Simulation summary

* O on B's site beside Cl on N's site in free-standing monolayer h-BN: rev-vdW-DF2 (remark: the same atoms are lower as another defect; depends on the cell's size; not checked against measurements) binding energy of the complex (neutral pair from neutral constituents, positive = bound) 4.98 eV
* H_ad–Zr_Mo complex, free-standing 2H-phase MoS2 single layer: r²SCAN+rVV10 (remark: the same atoms are lower as another defect; not checked against measurements) binding energy of the complex (neutral pair from neutral constituents, positive = bound) 1.44 eV
* pair of O-on-Se defects facing each other across a suspended 2H-WSe2 monolayer: HSE06 hybrid DFT (remark: not checked against measurements) binding energy of the complex (neutral pair from neutral constituents, positive = bound) 0.25 eV
* NbSi2 (space group P6222), Nb-Si divacancy: GGA-PBEsol (remark: not checked against measurements) binding energy of the complex (Si vacancy and Nb vacancy, positive = bound) 0.20 eV
* Re2Al (space group I4/mmm), Re on Al's site paired with one Al vacancy: RPBE (remark: not checked against measurements) binding energy of the complex (Al vacancy and Re on Al's site, positive = bound) 0.22 eV
* In on Sn's site beside a vacancy of S in free-standing monolayer 1T-SnS2: HSE06 hybrid DFT (remark: not checked against measurements) binding energy of the complex (neutral pair from neutral constituents, positive = bound) 1.70 eV
* Al4Ca (space group I4/mmm), Al-Ca divacancy: GGA-PBEsol (remark: not checked against measurements) binding energy of the complex (Al vacancy and Ca vacancy, positive = bound) 0.13 eV
* cubic YAl2 (space group Fd-3m, No. 227), aluminum-on-yttrium-site plus yttrium monovacancy pair: GGA-PBEsol (remark: not checked against measurements) binding energy of the complex (Y vacancy and Al on Y's site, positive = bound) -0.10 eV
* cubic AlIr (space group Pm-3m, No. 221), aluminum-on-iridium-site plus iridium monovacancy pair: GGA-PBEsol (remark: not checked against measurements; pairs of vacancies form at almost no cost in this crystal) binding energy of the complex (Ir vacancy and Al on Ir's site, positive = bound) 0.15 eV
* monoclinic AlAu (space group P21/m, No. 11), aluminum-on-gold-site plus gold monovacancy pair, beta = 92°: r2SCAN meta-GGA (remark: not checked against measurements) binding energy of the complex (Au vacancy and Al on Au's site, positive = bound) 0.15 eV
* pair of adjacent Te vacancies in the same atomic plane of a freestanding 2H-MoTe2 monolayer: HSE06 hybrid DFT (remark: not checked against measurements) binding energy of the complex (neutral pair from neutral constituents, positive = bound) 0.16 eV
* vacancy of P beside a vacancy of P across the layer in free-standing monolayer phosphorene: HSE06 hybrid DFT (remark: depends on the cell's size; not checked against measurements) binding energy of the complex (neutral pair from neutral constituents, positive = bound) 1.23 eV
* cubic RhSi (space group P213, No. 198), rhodium–silicon divacancy: r2SCAN meta-GGA (remark: not checked against measurements) binding energy of the complex (Si vacancy and Rh vacancy, positive = bound) 0.18 eV
* orthorhombic Ru2Si (space group Pnma, No. 62), ruthenium–silicon divacancy: r2SCAN meta-GGA (remark: not checked against measurements; its lowest form is 2 × Ru vacancy plus Ru on Si's site; uses lower magnetic states in which it wasn't relaxed) binding energy of the complex (2 × Ru vacancy and Ru on Si's site, positive = bound) 0.60 eV
* cubic LuAl2 (space group Fd-3m, No. 227), aluminum–lutetium divacancy: r2SCAN meta-GGA (remark: not checked against measurements) binding energy of the complex (Al vacancy and Lu vacancy, positive = bound) 0.25 eV
* Pd on Pt's site beside a vacancy of Se in free-standing monolayer 1T-PtSe2: HSE06 hybrid DFT (remark: not checked against measurements) binding energy of the complex (neutral pair from neutral constituents, positive = bound) 0.33 eV
* Al3Ti (space group I4/mmm), Ti on Al's site paired with one Al vacancy, D022 structure: GGA-PBEsol (remark: not checked against measurements; its lowest form is Ti vacancy plus 2 × Ti on Al's site) binding energy of the complex (Ti vacancy and 2 × Ti on Al's site, positive = bound) 0.81 eV
* Al2La (space group Fd-3m), Al-La divacancy: r2SCAN meta-GGA (remark: not checked against measurements) binding energy of the complex (Al vacancy and La vacancy, positive = bound) 0.25 eV
* Al8Mo3 (space group C2/m), Al on Mo's site paired with one Mo vacancy, cell with β = 101°: r2SCAN meta-GGA (remark: not checked against measurements; uses lower magnetic states in which it wasn't relaxed) binding energy of the complex (Mo vacancy and Al on Mo's site, positive = bound) 0.31 eV
* hexagonal Al3Zr4 (space group P6/mmm, No. 191), zirconium-on-aluminum-site plus aluminum monovacancy pair: RPBE (remark: not checked against measurements) binding energy of the complex (Al vacancy and Zr on Al's site, positive = bound) 0.78 eV
* orthorhombic AlCu3 (space group Pmmn, No. 59), point defect V_Al, axes labelled so that a is shorter than b: RPBE (remark: not checked against measurements; its lowest form is Cu vacancy plus Cu on Al's site) binding energy of the complex (Cu vacancy and Cu on Al's site, positive = bound) 0.01 eV
* CoSi2 (space group Fm-3m), Co on Si's site paired with one Si vacancy: GGA-PBEsol (remark: not checked against measurements; its lowest form is 2 × Si vacancy plus Co interstitial) binding energy of the complex (2 × Si vacancy and Co interstitial, positive = bound) 0.86 eV
* hexagonal TaSi2 (space group P6222, No. 180), tantalum-on-silicon-site plus silicon monovacancy pair: GGA-PBEsol (remark: not checked against measurements) binding energy of the complex (Si vacancy and Ta on Si's site, positive = bound) 1.38 eV
* cubic Ni3Si (space group Pm-3m, No. 221), nickel–silicon divacancy: r2SCAN meta-GGA (remark: not checked against measurements; uses lower magnetic states in which it wasn't relaxed) binding energy of the complex (Si vacancy and Ni vacancy, positive = bound) 0.02 eV
* V_W–Vac_S defect complex in free-standing monolayer 2H-WS2: rev-vdW-DF2 (remark: not checked against measurements) binding energy of the complex (neutral pair from neutral constituents, positive = bound) 0.05 eV
* NiAl (space group Pm-3m), Ni-Al divacancy: r2SCAN meta-GGA (remark: not checked against measurements; its lowest form is 2 × Ni vacancy plus Ni on Al's site) binding energy of the complex (2 × Ni vacancy and Ni on Al's site, positive = bound) 0.17 eV
* substitutional Re–Se vacancy complex, with Re at the Mo site, in freestanding monolayer 2H-MoSe2: r²SCAN+rVV10 (remark: not checked against measurements) binding energy of the complex (neutral pair from neutral constituents, positive = bound) 0.74 eV
* Ir (space group Fm-3m), Ir divacancy: RPBE (remark: not checked against measurements) binding energy of the complex (2 × Ir vacancy, positive = bound) 0.02 eV
* cubic ScAl3 (space group Pm-3m, No. 221), scandium-on-aluminum-site plus aluminum monovacancy pair: GGA-PBEsol (remark: not checked against measurements) binding energy of the complex (Al vacancy and Sc on Al's site, positive = bound) 0.02 eV
* cubic Mo3Si (space group Pm-3n, No. 223), molybdenum–silicon divacancy: r2SCAN meta-GGA (remark: not checked against measurements) binding energy of the complex (Si vacancy and Mo vacancy, positive = bound) -0.14 eV
* tetragonal VAl3 (space group I4/mmm, No. 139), vanadium-on-aluminum-site plus aluminum monovacancy pair, D0_22 structure: RPBE (remark: not checked against measurements; uses lower magnetic states in which it wasn't relaxed) binding energy of the complex (Al vacancy and V on Al's site, positive = bound) 0.26 eV
* tetragonal LaSi2 (space group I41/amd, No. 141), lanthanum-on-silicon-site plus silicon monovacancy pair: GGA-PBEsol (remark: not checked against measurements) binding energy of the complex (Si vacancy and La on Si's site, positive = bound) 2.36 eV